First-principles data

[DFT-PBEsol] monoclinic Ba1 Ca1 Cu4 O6 (P2₁/m, #11), lattice parameters set to CaPbCu₄O₆ values (remark: doubtful: the k-mesh, or the interpolation on it, may be too coarse): isotropic shear modulus μ (Hill approximation) = 16.75 GPa, Hill-averaged Young's modulus = 46.51 GPa